First-principles data

Sn2PtSe6 (R-3), sheet, 2 layers by r²SCAN+rVV10 (remark: doubtful: two programs disagree under rev-vdW-DF2) -> m$_{e}$* 0.72 m0